Relaxed structures from a DFT study of (CH3)2NNH2 adsorbed on Ir(111) precovered with 1.9 (EtCp) per nm²

They can include metastable forms and reference structures, such as a clean host or a free molecule. Learned potentials proposed many of the starting structures, and made any amorphous part.

A slab (C23H35Ir150N2), relaxed in rev-vdW-DF2 with the first 100 atoms held:
210
Lattice="13.643 0 0 -6.8215 11.8152 0 0 0 30" pbc="T T F"
Ir 1.364 0.788 6
Ir 4.093 0.788 6
Ir 6.821 0.788 6
Ir 9.55 0.788 6
Ir 12.279 0.788 6
Ir 0 3.151 6
Ir 2.729 3.151 6
Ir 5.457 3.151 6
Ir 8.186 3.151 6
Ir 10.914 3.151 6
Ir -1.364 5.514 6
Ir 1.364 5.514 6
Ir 4.093 5.514 6
Ir 6.822 5.514 6
Ir 9.55 5.514 6
Ir -2.729 7.877 6
Ir 0 7.877 6
Ir 2.729 7.877 6
Ir 5.457 7.877 6
Ir 8.186 7.877 6
Ir -4.093 10.24 6
Ir -1.364 10.24 6
Ir 1.364 10.24 6
Ir 4.093 10.24 6
Ir 6.822 10.24 6
Ir 0 0 8.228
Ir 2.729 0 8.228
Ir 5.457 0 8.228
Ir 8.186 0 8.228
Ir 10.914 0 8.228
Ir -1.364 2.363 8.228
Ir 1.364 2.363 8.228
Ir 4.093 2.363 8.228
Ir 6.822 2.363 8.228
Ir 9.55 2.363 8.228
Ir -2.729 4.726 8.228
Ir 0 4.726 8.228
Ir 2.729 4.726 8.228
Ir 5.457 4.726 8.228
Ir 8.186 4.726 8.228
Ir -4.093 7.089 8.228
Ir -1.364 7.089 8.228
Ir 1.364 7.089 8.228
Ir 4.093 7.089 8.228
Ir 6.821 7.089 8.228
Ir -5.457 9.452 8.228
Ir -2.729 9.452 8.228
Ir 0 9.452 8.228
Ir 2.729 9.452 8.228
Ir 5.457 9.452 8.228
Ir 0 1.575 10.456
Ir 2.729 1.575 10.456
Ir 5.457 1.575 10.456
Ir 8.186 1.575 10.456
Ir 10.914 1.575 10.456
Ir -1.364 3.938 10.456
Ir 1.364 3.938 10.456
Ir 4.093 3.938 10.456
Ir 6.822 3.938 10.456
Ir 9.55 3.938 10.456
Ir -2.729 6.301 10.456
Ir 0 6.301 10.456
Ir 2.729 6.301 10.456
Ir 5.457 6.301 10.456
Ir 8.186 6.301 10.456
Ir -4.093 8.665 10.456
Ir -1.364 8.665 10.456
Ir 1.364 8.665 10.456
Ir 4.093 8.665 10.456
Ir 6.821 8.665 10.456
Ir -5.457 11.027 10.456
Ir -2.729 11.027 10.456
Ir 0 11.027 10.456
Ir 2.729 11.027 10.456
Ir 5.457 11.027 10.456
Ir 1.364 0.788 12.684
Ir 4.093 0.788 12.684
Ir 6.821 0.788 12.684
Ir 9.55 0.788 12.684
Ir 12.279 0.788 12.684
Ir 0 3.151 12.684
Ir 2.729 3.151 12.684
Ir 5.457 3.151 12.684
Ir 8.186 3.151 12.684
Ir 10.914 3.151 12.684
Ir -1.364 5.514 12.684
Ir 1.364 5.514 12.684
Ir 4.093 5.514 12.684
Ir 6.822 5.514 12.684
Ir 9.55 5.514 12.684
Ir -2.729 7.877 12.684
Ir 0 7.877 12.684
Ir 2.729 7.877 12.684
Ir 5.457 7.877 12.684
Ir 8.186 7.877 12.684
Ir -4.093 10.24 12.684
Ir -1.364 10.24 12.684
Ir 1.364 10.24 12.684
Ir 4.093 10.24 12.684
Ir 6.822 10.24 12.684
Ir 10.913 0 14.898
Ir -1.366 2.385 14.901
Ir 1.363 2.359 14.88
Ir 4.093 2.382 14.926
Ir 6.827 2.354 14.873
Ir 9.553 2.385 14.902
Ir -2.729 4.728 14.911
Ir -0.017 4.722 14.911
Ir 2.735 4.723 14.903
Ir 5.464 4.726 14.889
Ir 8.206 4.724 14.911
Ir -4.09 7.094 14.915
Ir -1.373 7.093 14.914
Ir 1.356 7.11 14.902
Ir 4.11 7.087 14.902
Ir 6.813 7.096 14.945
Ir -2.731 9.446 14.917
Ir 2.707 9.438 14.904
Ir 5.479 9.439 14.905
Ir 8.184 9.45 14.911
Ir -0.002 9.454 14.912
Ir -6.801 11.802 14.906
Ir -4.106 11.806 14.915
Ir -1.356 11.807 14.911
Ir 1.348 11.801 14.899
Ir 10.921 1.539 17.039
Ir 0.035 6.287 17.036
Ir 2.712 6.316 17.044
Ir 8.166 6.271 17.043
Ir 2.759 11.047 17.041
Ir 5.423 11.042 17.041
Ir -2.733 11.069 17.039
Ir 0.016 1.591 17.056
Ir 2.719 1.594 17.084
Ir 5.463 1.591 17.067
Ir 8.165 1.581 17.06
Ir 1.366 3.92 17.063
Ir 6.841 3.9 17.051
Ir -2.734 6.305 17.134
Ir 5.425 6.28 17.149
Ir -4.091 8.667 17.13
Ir -1.37 8.665 17.13
Ir 4.086 8.659 17.058
Ir 4.082 3.932 17.176
Ir -1.332 3.926 17.283
Ir 9.523 3.917 17.318
Ir 1.391 8.656 17.316
Ir 6.796 8.66 17.291
Ir -5.46 11.074 17.311
Ir -0.01 11.066 17.281
C -2.713 5.747 19.185
N 5.243 5.721 19.222
C -4.573 8.946 19.182
C -0.902 8.957 19.183
C -1.954 3.472 19.316
C -1.521 4.843 19.264
C 9.755 4.823 19.29
C 0.479 8.391 19.286
C 7.685 8.381 19.266
C 6.725 9.454 19.319
C -4.767 10.427 19.281
C -0.708 10.441 19.265
C 0.698 10.741 19.316
C 10.191 3.449 19.362
N 4.381 4.501 19.36
C 1.458 9.45 19.36
C -6.172 10.753 19.361
H 6.194 5.456 19.514
H 2.663 5.715 19.5
H 6.045 3.238 19.645
H -0.565 5.191 19.663
H 8.814 5.163 19.732
H 0.65 7.399 19.714
H 7.52 7.389 19.693
H -3.991 11.075 19.698
H -1.481 11.1 19.665
H 12.716 0.316 19.821
H 9.832 1.388 19.828
H -1.37 2.665 19.762
H 4.877 6.458 19.843
H -2.713 6.628 19.84
H -3.813 8.498 19.836
H -1.669 8.52 19.835
H 5.735 9.372 19.774
H 3.43 10.151 19.834
H 1.112 11.648 19.762
H 0.702 0.992 19.964
H 8.407 2.422 19.96
H 2.461 4.032 20.047
H 3.224 8.401 19.96
C 3.142 4.894 20.062
C 0.098 0.091 20.166
C 9.49 2.381 20.169
H 4.478 2.577 20.17
C 5.101 3.482 20.157
C 2.73 9.366 20.172
H 3.371 5.195 21.103
H 5.276 3.849 21.185
C 9.755 2.543 21.672
C 2.455 9.512 21.675
C 6.911 11.593 21.669
H 10.831 2.476 21.897
H 1.979 10.479 21.899
H 6.29 10.71 21.89
H 9.397 3.518 22.037
H 1.783 8.718 22.036
H -5.715 11.387 22.038
H -0.318 0.624 22.243
H 9.243 1.754 22.246
H 3.391 9.46 22.253

A slab (C23H35Ir150N2), relaxed in rev-vdW-DF2 with the first 100 atoms held:
210
Lattice="13.643 0 0 -6.8215 11.8152 0 0 0 30" pbc="T T F"
Ir 1.364 0.788 6
Ir 4.093 0.788 6
Ir 6.821 0.788 6
Ir 9.55 0.788 6
Ir 12.279 0.788 6
Ir 0 3.151 6
Ir 2.729 3.151 6
Ir 5.457 3.151 6
Ir 8.186 3.151 6
Ir 10.914 3.151 6
Ir -1.364 5.514 6
Ir 1.364 5.514 6
Ir 4.093 5.514 6
Ir 6.822 5.514 6
Ir 9.55 5.514 6
Ir -2.729 7.877 6
Ir 0 7.877 6
Ir 2.729 7.877 6
Ir 5.457 7.877 6
Ir 8.186 7.877 6
Ir -4.093 10.24 6
Ir -1.364 10.24 6
Ir 1.364 10.24 6
Ir 4.093 10.24 6
Ir 6.822 10.24 6
Ir 0 0 8.228
Ir 2.729 0 8.228
Ir 5.457 0 8.228
Ir 8.186 0 8.228
Ir 10.914 0 8.228
Ir -1.364 2.363 8.228
Ir 1.364 2.363 8.228
Ir 4.093 2.363 8.228
Ir 6.822 2.363 8.228
Ir 9.55 2.363 8.228
Ir -2.729 4.726 8.228
Ir 0 4.726 8.228
Ir 2.729 4.726 8.228
Ir 5.457 4.726 8.228
Ir 8.186 4.726 8.228
Ir -4.093 7.089 8.228
Ir -1.364 7.089 8.228
Ir 1.364 7.089 8.228
Ir 4.093 7.089 8.228
Ir 6.821 7.089 8.228
Ir -5.457 9.452 8.228
Ir -2.729 9.452 8.228
Ir 0 9.452 8.228
Ir 2.729 9.452 8.228
Ir 5.457 9.452 8.228
Ir 0 1.575 10.456
Ir 2.729 1.575 10.456
Ir 5.457 1.575 10.456
Ir 8.186 1.575 10.456
Ir 10.914 1.575 10.456
Ir -1.364 3.938 10.456
Ir 1.364 3.938 10.456
Ir 4.093 3.938 10.456
Ir 6.822 3.938 10.456
Ir 9.55 3.938 10.456
Ir -2.729 6.301 10.456
Ir 0 6.301 10.456
Ir 2.729 6.301 10.456
Ir 5.457 6.301 10.456
Ir 8.186 6.301 10.456
Ir -4.093 8.665 10.456
Ir -1.364 8.665 10.456
Ir 1.364 8.665 10.456
Ir 4.093 8.665 10.456
Ir 6.821 8.665 10.456
Ir -5.457 11.027 10.456
Ir -2.729 11.027 10.456
Ir 0 11.027 10.456
Ir 2.729 11.027 10.456
Ir 5.457 11.027 10.456
Ir 1.364 0.788 12.684
Ir 4.093 0.788 12.684
Ir 6.821 0.788 12.684
Ir 9.55 0.788 12.684
Ir 12.279 0.788 12.684
Ir 0 3.151 12.684
Ir 2.729 3.151 12.684
Ir 5.457 3.151 12.684
Ir 8.186 3.151 12.684
Ir 10.914 3.151 12.684
Ir -1.364 5.514 12.684
Ir 1.364 5.514 12.684
Ir 4.093 5.514 12.684
Ir 6.822 5.514 12.684
Ir 9.55 5.514 12.684
Ir -2.729 7.877 12.684
Ir 0 7.877 12.684
Ir 2.729 7.877 12.684
Ir 5.457 7.877 12.684
Ir 8.186 7.877 12.684
Ir -4.093 10.24 12.684
Ir -1.364 10.24 12.684
Ir 1.364 10.24 12.684
Ir 4.093 10.24 12.684
Ir 6.822 10.24 12.684
Ir 2.735 0.006 14.904
Ir 5.468 -0.001 14.897
Ir 8.19 0 14.909
Ir 1.377 2.357 14.906
Ir 4.089 2.356 14.918
Ir 6.842 2.36 14.923
Ir 9.531 2.356 14.912
Ir 12.271 2.37 14.894
Ir -2.731 4.749 14.908
Ir 2.734 4.727 14.879
Ir 5.46 4.741 14.912
Ir 8.187 4.733 14.9
Ir -0.004 4.751 14.898
Ir -1.365 7.089 14.911
Ir 1.347 7.082 14.915
Ir 4.113 7.079 14.91
Ir 6.818 7.092 14.91
Ir 9.549 7.079 14.93
Ir -2.721 9.448 14.899
Ir 5.473 9.44 14.903
Ir 8.177 9.447 14.914
Ir -0.001 9.453 14.913
Ir 2.732 9.46 14.911
Ir 4.07 11.801 14.905
Ir 6.823 11.81 14.878
Ir 10.951 1.591 17.048
Ir -1.362 3.903 17.043
Ir 1.403 8.636 17.038
Ir -4.09 8.708 17.035
Ir 4.084 8.672 17.04
Ir -0.018 1.577 17.063
Ir 5.447 1.587 17.058
Ir 1.376 3.938 17.052
Ir 4.077 3.939 17.075
Ir 6.819 3.925 17.061
Ir 9.542 3.946 17.064
Ir 2.724 6.273 17.062
Ir 8.183 6.292 17.134
Ir -1.366 8.686 17.138
Ir -5.471 11.043 17.069
Ir -2.724 11.031 17.063
Ir -0.016 11.04 17.132
Ir 5.478 11.052 17.056
Ir 2.721 1.574 17.209
Ir 8.193 1.614 17.342
Ir -2.739 6.295 17.268
Ir 0.035 6.279 17.315
Ir 5.421 6.279 17.327
Ir 6.813 8.699 17.283
Ir 2.752 11.01 17.264
C 7.73 6.633 19.184
C -1.341 8.119 19.185
C 1.844 10.665 19.245
C 0.478 11.27 19.182
C 7.533 0.928 19.31
C -2.126 5.857 19.312
C 6.368 6.031 19.294
C -2.541 7.231 19.256
C -0.174 7.186 19.287
C 7.497 8.111 19.26
C 6.081 8.37 19.313
C 2.832 11.708 19.307
C 8.944 1.21 19.401
N 2.7 1.864 19.38
C -0.63 5.817 19.36
C 5.359 7.056 19.391
H 3.549 2.427 19.538
H 1.898 2.498 19.509
H -5.494 11.32 19.469
H -2.928 11.252 19.506
H 8.44 3.995 19.646
H 2.01 9.656 19.63
H 6.769 1.583 19.736
H 6.235 5.025 19.693
H 3.253 7.388 19.705
H 0.776 7.51 19.72
H -3.486 7.598 19.654
H 8.244 8.792 19.674
H 10.53 2.587 19.838
H 3.612 4.883 19.846
H -2.717 5.056 19.76
H 8.507 6.21 19.833
H -1.34 9.002 19.837
H 5.645 9.267 19.76
H -0.295 10.828 19.824
H 3.822 11.589 19.755
H -0.329 3.753 19.85
H 1.133 4.751 19.931
C 0.056 4.74 20.166
C 4.113 6.953 20.248
C 9.571 2.267 20.284
C 3.814 0.043 20.445
C 1.394 0.138 20.391
H 0.534 0.824 20.38
N 2.635 0.889 20.45
H 4.719 0.662 20.532
C 8.698 3.476 20.584
C 3.772 5.542 20.717
H 7.759 3.187 21.084
H 4.28 7.599 21.133
H 9.829 1.756 21.234
H 9.221 4.184 21.245
H 4.578 5.116 21.334
H 2.853 5.546 21.322
H -3.068 11.183 21.311
H -5.481 11.311 21.282
C -0.165 4.936 21.672
H -1.236 4.911 21.925
H 0.236 5.906 22.008
H 0.336 4.143 22.248

A slab (C23H35Ir150N2), relaxed in rev-vdW-DF2 with the first 100 atoms held:
210
Lattice="13.643 0 0 -6.8215 11.8152 0 0 0 30" pbc="T T F"
Ir 1.364 0.788 6
Ir 4.093 0.788 6
Ir 6.821 0.788 6
Ir 9.55 0.788 6
Ir 12.279 0.788 6
Ir 0 3.151 6
Ir 2.729 3.151 6
Ir 5.457 3.151 6
Ir 8.186 3.151 6
Ir 10.914 3.151 6
Ir -1.364 5.514 6
Ir 1.364 5.514 6
Ir 4.093 5.514 6
Ir 6.822 5.514 6
Ir 9.55 5.514 6
Ir -2.729 7.877 6
Ir 0 7.877 6
Ir 2.729 7.877 6
Ir 5.457 7.877 6
Ir 8.186 7.877 6
Ir -4.093 10.24 6
Ir -1.364 10.24 6
Ir 1.364 10.24 6
Ir 4.093 10.24 6
Ir 6.822 10.24 6
Ir 0 0 8.228
Ir 2.729 0 8.228
Ir 5.457 0 8.228
Ir 8.186 0 8.228
Ir 10.914 0 8.228
Ir -1.364 2.363 8.228
Ir 1.364 2.363 8.228
Ir 4.093 2.363 8.228
Ir 6.822 2.363 8.228
Ir 9.55 2.363 8.228
Ir -2.729 4.726 8.228
Ir 0 4.726 8.228
Ir 2.729 4.726 8.228
Ir 5.457 4.726 8.228
Ir 8.186 4.726 8.228
Ir -4.093 7.089 8.228
Ir -1.364 7.089 8.228
Ir 1.364 7.089 8.228
Ir 4.093 7.089 8.228
Ir 6.821 7.089 8.228
Ir -5.457 9.452 8.228
Ir -2.729 9.452 8.228
Ir 0 9.452 8.228
Ir 2.729 9.452 8.228
Ir 5.457 9.452 8.228
Ir 0 1.575 10.456
Ir 2.729 1.575 10.456
Ir 5.457 1.575 10.456
Ir 8.186 1.575 10.456
Ir 10.914 1.575 10.456
Ir -1.364 3.938 10.456
Ir 1.364 3.938 10.456
Ir 4.093 3.938 10.456
Ir 6.822 3.938 10.456
Ir 9.55 3.938 10.456
Ir -2.729 6.301 10.456
Ir 0 6.301 10.456
Ir 2.729 6.301 10.456
Ir 5.457 6.301 10.456
Ir 8.186 6.301 10.456
Ir -4.093 8.665 10.456
Ir -1.364 8.665 10.456
Ir 1.364 8.665 10.456
Ir 4.093 8.665 10.456
Ir 6.821 8.665 10.456
Ir -5.457 11.027 10.456
Ir -2.729 11.027 10.456
Ir 0 11.027 10.456
Ir 2.729 11.027 10.456
Ir 5.457 11.027 10.456
Ir 1.364 0.788 12.684
Ir 4.093 0.788 12.684
Ir 6.821 0.788 12.684
Ir 9.55 0.788 12.684
Ir 12.279 0.788 12.684
Ir 0 3.151 12.684
Ir 2.729 3.151 12.684
Ir 5.457 3.151 12.684
Ir 8.186 3.151 12.684
Ir 10.914 3.151 12.684
Ir -1.364 5.514 12.684
Ir 1.364 5.514 12.684
Ir 4.093 5.514 12.684
Ir 6.822 5.514 12.684
Ir 9.55 5.514 12.684
Ir -2.729 7.877 12.684
Ir 0 7.877 12.684
Ir 2.729 7.877 12.684
Ir 5.457 7.877 12.684
Ir 8.186 7.877 12.684
Ir -4.093 10.24 12.684
Ir -1.364 10.24 12.684
Ir 1.364 10.24 12.684
Ir 4.093 10.24 12.684
Ir 6.822 10.24 12.684
Ir 8.187 0.021 14.93
Ir -1.359 2.378 14.901
Ir 1.361 2.376 14.902
Ir 4.083 2.361 14.873
Ir 6.819 2.363 14.885
Ir 9.548 2.36 14.899
Ir -2.71 4.725 14.897
Ir 0.001 4.721 14.913
Ir 2.711 4.713 14.915
Ir 5.469 4.724 14.919
Ir 8.18 4.731 14.9
Ir -4.095 7.111 14.915
Ir -1.361 7.09 14.917
Ir 1.361 7.082 14.894
Ir 4.089 7.104 14.913
Ir 6.825 7.1 14.901
Ir -5.449 9.439 14.924
Ir -0.007 9.449 14.89
Ir 2.743 9.444 14.905
Ir -2.733 9.453 14.909
Ir 5.455 9.454 14.912
Ir -4.079 11.796 14.913
Ir -1.38 11.803 14.9
Ir 4.115 11.803 14.909
Ir 6.81 11.812 14.922
Ir 5.429 1.576 17.05
Ir 9.565 3.946 17.042
Ir -2.761 6.285 17.032
Ir 0.029 11.039 17.047
Ir -5.459 11.06 17.037
Ir 0.002 1.56 17.05
Ir 2.747 1.59 17.058
Ir 10.904 1.577 17.058
Ir 4.099 3.92 17.065
Ir 6.812 3.937 17.141
Ir 0.024 6.31 17.15
Ir 2.737 6.3 17.051
Ir 5.452 6.277 17.057
Ir 8.176 6.294 17.08
Ir 6.809 8.633 17.133
Ir -1.336 8.655 17.122
Ir 1.351 8.662 17.052
Ir 2.698 11.048 17.051
Ir 8.18 1.588 17.163
Ir -1.392 3.933 17.269
Ir 1.407 3.931 17.338
Ir -4.107 8.65 17.306
Ir 4.044 8.65 17.295
Ir 5.454 11.048 17.296
Ir -2.719 11.059 17.294
N 7.168 3.568 19.208
C 0 5.71 19.195
C -1.791 8.888 19.172
C 6.283 8.881 19.184
C -0.802 3.449 19.304
C 0.685 3.42 19.341
C -1.211 4.83 19.255
C 4.89 8.348 19.271
C -3.189 8.363 19.275
C 3.937 9.429 19.349
C -4.107 9.47 19.33
C -1.937 10.369 19.252
C 6.128 10.368 19.276
C 4.729 10.702 19.32
N 7.86 2.256 19.394
C 1.176 4.777 19.355
C -3.326 10.747 19.356
H 7.795 4.321 19.529
H 6.011 1.287 19.584
H 9.741 3.176 19.591
H 3.838 3.774 19.589
H 2.835 6.105 19.611
H -1.125 10.978 19.643
H -1.391 2.641 19.741
H -2.16 5.196 19.651
H -3.404 7.38 19.697
H 4.7 7.356 19.688
H 6.909 11.007 19.692
H 1.22 2.579 19.788
H 6.301 3.577 19.764
H -1.021 8.429 19.805
H 7.017 8.387 19.832
H -5.076 9.418 19.821
H 1.983 10.177 19.829
H 4.34 11.61 19.787
H 1.991 0.37 19.881
H 0.001 6.59 19.855
H 2.12 8.422 19.889
H 3.637 0.984 19.958
C 6.957 1.369 20.147
C 2.652 9.355 20.141
C 3.018 0.101 20.186
H 7.43 0.379 20.194
H 9.629 1.508 20.213
C 9.106 2.472 20.156
C 2.362 5.263 20.157
C 3.417 4.223 20.512
H 2.999 3.409 21.126
H 4.238 4.691 21.08
H 1.951 5.7 21.09
H 6.782 1.76 21.168
H 8.883 2.851 21.171
C 2.919 9.423 21.651
C -3.759 11.604 21.689
H 3.441 10.353 21.926
H -4.396 10.741 21.938
H 3.548 8.58 21.979
H -2.734 11.364 22.012
H 1.976 9.383 22.218
H 2.711 0.648 22.279

A slab (C23H35Ir150N2), relaxed in rev-vdW-DF2 with the first 100 atoms held:
210
Lattice="13.643 0 0 -6.8215 11.8152 0 0 0 30" pbc="T T F"
Ir 1.364 0.788 6
Ir 4.093 0.788 6
Ir 6.821 0.788 6
Ir 9.55 0.788 6
Ir 12.279 0.788 6
Ir 0 3.151 6
Ir 2.729 3.151 6
Ir 5.457 3.151 6
Ir 8.186 3.151 6
Ir 10.914 3.151 6
Ir -1.364 5.514 6
Ir 1.364 5.514 6
Ir 4.093 5.514 6
Ir 6.822 5.514 6
Ir 9.55 5.514 6
Ir -2.729 7.877 6
Ir 0 7.877 6
Ir 2.729 7.877 6
Ir 5.457 7.877 6
Ir 8.186 7.877 6
Ir -4.093 10.24 6
Ir -1.364 10.24 6
Ir 1.364 10.24 6
Ir 4.093 10.24 6
Ir 6.822 10.24 6
Ir 0 0 8.228
Ir 2.729 0 8.228
Ir 5.457 0 8.228
Ir 8.186 0 8.228
Ir 10.914 0 8.228
Ir -1.364 2.363 8.228
Ir 1.364 2.363 8.228
Ir 4.093 2.363 8.228
Ir 6.822 2.363 8.228
Ir 9.55 2.363 8.228
Ir -2.729 4.726 8.228
Ir 0 4.726 8.228
Ir 2.729 4.726 8.228
Ir 5.457 4.726 8.228
Ir 8.186 4.726 8.228
Ir -4.093 7.089 8.228
Ir -1.364 7.089 8.228
Ir 1.364 7.089 8.228
Ir 4.093 7.089 8.228
Ir 6.821 7.089 8.228
Ir -5.457 9.452 8.228
Ir -2.729 9.452 8.228
Ir 0 9.452 8.228
Ir 2.729 9.452 8.228
Ir 5.457 9.452 8.228
Ir 0 1.575 10.456
Ir 2.729 1.575 10.456
Ir 5.457 1.575 10.456
Ir 8.186 1.575 10.456
Ir 10.914 1.575 10.456
Ir -1.364 3.938 10.456
Ir 1.364 3.938 10.456
Ir 4.093 3.938 10.456
Ir 6.822 3.938 10.456
Ir 9.55 3.938 10.456
Ir -2.729 6.301 10.456
Ir 0 6.301 10.456
Ir 2.729 6.301 10.456
Ir 5.457 6.301 10.456
Ir 8.186 6.301 10.456
Ir -4.093 8.665 10.456
Ir -1.364 8.665 10.456
Ir 1.364 8.665 10.456
Ir 4.093 8.665 10.456
Ir 6.821 8.665 10.456
Ir -5.457 11.027 10.456
Ir -2.729 11.027 10.456
Ir 0 11.027 10.456
Ir 2.729 11.027 10.456
Ir 5.457 11.027 10.456
Ir 1.364 0.788 12.684
Ir 4.093 0.788 12.684
Ir 6.821 0.788 12.684
Ir 9.55 0.788 12.684
Ir 12.279 0.788 12.684
Ir 0 3.151 12.684
Ir 2.729 3.151 12.684
Ir 5.457 3.151 12.684
Ir 8.186 3.151 12.684
Ir 10.914 3.151 12.684
Ir -1.364 5.514 12.684
Ir 1.364 5.514 12.684
Ir 4.093 5.514 12.684
Ir 6.822 5.514 12.684
Ir 9.55 5.514 12.684
Ir -2.729 7.877 12.684
Ir 0 7.877 12.684
Ir 2.729 7.877 12.684
Ir 5.457 7.877 12.684
Ir 8.186 7.877 12.684
Ir -4.093 10.24 12.684
Ir -1.364 10.24 12.684
Ir 1.364 10.24 12.684
Ir 4.093 10.24 12.684
Ir 6.822 10.24 12.684
Ir 2.735 0.006 14.904
Ir 5.468 -0.001 14.897
Ir 8.19 0.001 14.91
Ir 1.376 2.357 14.906
Ir 4.089 2.355 14.917
Ir 6.842 2.36 14.923
Ir 9.532 2.356 14.912
Ir 12.271 2.37 14.894
Ir -2.73 4.748 14.908
Ir 2.733 4.726 14.878
Ir 5.459 4.74 14.912
Ir 8.188 4.733 14.901
Ir -0.005 4.752 14.899
Ir -1.365 7.09 14.912
Ir 1.348 7.083 14.912
Ir 4.111 7.08 14.906
Ir 6.819 7.092 14.91
Ir 9.55 7.078 14.933
Ir -2.722 9.447 14.9
Ir 5.473 9.441 14.902
Ir 8.176 9.446 14.915
Ir -0.002 9.453 14.913
Ir 2.732 9.461 14.911
Ir -6.82 11.811 14.879
Ir 4.07 11.802 14.905
Ir 10.951 1.591 17.048
Ir -1.362 3.903 17.044
Ir 1.404 8.638 17.036
Ir -4.09 8.707 17.038
Ir 4.083 8.672 17.038
Ir -0.017 1.578 17.064
Ir 5.446 1.587 17.058
Ir 1.377 3.938 17.051
Ir 4.077 3.939 17.075
Ir 6.819 3.924 17.06
Ir 9.543 3.947 17.064
Ir 2.725 6.27 17.059
Ir 8.183 6.29 17.141
Ir -1.371 8.687 17.137
Ir -5.471 11.041 17.07
Ir -2.724 11.031 17.063
Ir -0.016 11.04 17.132
Ir 5.478 11.052 17.056
Ir 2.719 1.574 17.207
Ir 8.193 1.615 17.341
Ir -2.735 6.292 17.277
Ir 0.04 6.284 17.312
Ir 5.423 6.281 17.306
Ir 6.815 8.699 17.285
Ir 2.752 11.01 17.265
C 7.701 6.619 19.19
C -1.355 8.126 19.184
C 1.845 10.668 19.245
C 0.479 11.274 19.182
C 7.535 0.932 19.31
C -2.085 5.845 19.319
C 6.332 6.025 19.285
C -2.534 7.209 19.264
C -0.167 7.221 19.279
C 7.476 8.099 19.269
C 6.062 8.368 19.313
C 2.834 11.711 19.307
C 8.946 1.213 19.401
N 2.7 1.878 19.375
C -0.587 5.841 19.363
C 5.33 7.06 19.358
H 3.55 2.441 19.526
H 1.9 2.514 19.499
H -5.505 11.339 19.482
H -2.942 11.259 19.51
H 8.434 3.994 19.645
H 2.009 9.661 19.633
H 6.772 1.587 19.736
H 6.177 5.024 19.695
H -3.484 7.553 19.673
H 0.781 7.567 19.7
H 8.228 8.774 19.686
H 10.532 2.591 19.829
H -2.657 5.03 19.766
H 8.47 6.192 19.846
H 3.325 7.674 19.817
H -1.369 9.01 19.835
H 5.628 9.268 19.755
H -0.293 10.832 19.826
H 3.823 11.591 19.755
H -0.182 3.796 19.867
H 1.222 4.875 19.971
H 3.609 5.937 19.954
C 0.141 4.804 20.186
C 4.059 6.923 20.162
C 9.576 2.271 20.28
C 3.807 0.055 20.446
C 1.387 0.165 20.398
H 0.531 0.856 20.382
H 4.715 0.67 20.528
N 2.633 0.909 20.45
C 8.703 3.48 20.583
H 7.771 3.192 21.094
H 9.839 1.762 21.23
H 9.232 4.192 21.235
H -3.078 11.201 21.315
H -5.491 11.346 21.294
C -0.117 4.994 21.687
C 4.319 7.087 21.665
H -1.189 4.91 21.922
H 4.74 8.079 21.894
H 0.224 5.986 22.023
H 5.032 6.33 22.027
H 3.385 6.978 22.237
H 0.418 4.232 22.275
